Calculated properties

PET-OMat-S (machine-learned potential) predicts that AlNiP (aluminum nickel phosphide) (space group I4/mmm) has an atomic volume of 13.3 Å³/atom.
hybrid DFT (HSE06) gives L12 NbCo3 (space group Pm-3m) a DOS within ~0.4 eV of E$_F$ of 0.414 states/eV per atom.